DFT results

Formula; Space group; System; Functional; Result
CoCu; P-6m2; +0.75% biaxial strain in the (10-10) plane; DFT-LDA; "N(E) within ~0.2 eV of EF 1.175 states/eV per atom; avg. Fermi velocity vF 2.781 10⁵ m/s; spin polarisation in the vicinity of the Fermi level -64.70 %; max. atomic spin moment ms 1.416 Bohr magnetons; strain energy per atom 1.142 meV per atom; mean in-plane normal stress in the tension-positive convention 2.448 GPa"
trigonal intermetallic Ag9InSnBi; P3m1, trigonal; +2% (0001) biaxial strain; DFT (PBE); "cell length a 6.202 Å; c-axis lattice parameter 7.290 Å; mass density 9.664 g/cm^3; mean nearest-neighbour (NN) spacing 2.976 Å; minimum distance from Sn to its nearest neighbors 2.975 Å; longest Sn bond length in the first coordination shell 3.102 Å"